Simulation summary

monoclinic ZrO2 [P21/c], Cl on O's site next to Mg on Zr's site, charge -2, spin 1/2, on the O site with 3 Zr at a mean 2.09 Å, about C1 symmetry, nucleus: Zr with 7 O at 2.04 to 2.30 Å, 5.63 Å from the atom with the most spin by DD-PBE0 on HSE06 geometries (remark: hardly checked against measurements for such a metal; the orbital term is left out, and may be large; the isotropic part lacks core polarization) -> anisotropic component (A∥ − A$_{iso}$)/2 of the ⁹¹Zr hyperfine tensor 0.40 MHz